Calculated properties

Mg_4 on Ru(0001) with every fcc hollow filled by H, unreacted with the surface by r2SCAN+rVV10 (remark: this method missed its lab check) → total energy difference, heaped or upright configuration minus flat-lying configuration 0.95 eV
cluster of 2 Nb atoms on the clean β-Si3N4(0001) surface, unreacted with the surface by r2SCAN+rVV10 (remark: this method missed its lab check; an atom lies within the surface; the surface is metastable, as it has a lower form; the flat form isn't level) → total energy difference, heaped or upright configuration minus flat-lying configuration -0.18 eV
cluster of 6 Co atoms on Si(111) with each top Si atom bonded to one CH3, unreacted with the surface by HSE06+D3(BJ)//r2SCAN+rVV10 (remark: the same calculation in r2SCAN+rVV10 missed its lab check; may include a change of the surface itself; an atom lies within the surface; the lowest form lies wholly beneath the top layer; another search's cluster is lower in this method; a larger cell may hold a lower, longer shape; the program warned about an electronic state; the flat form isn't level) → total energy difference, heaped or upright configuration minus flat-lying configuration -0.81 eV
supported Sn_5 cluster on W(110) with a half-monolayer (2×1) adlayer of O in 3-fold hollows, unreacted with the surface by GGA-PBEsol (remark: the same calculation in r2SCAN+rVV10 missed its lab check; the flat form isn't level) → total energy difference, heaped or upright configuration minus flat-lying configuration 0.75 eV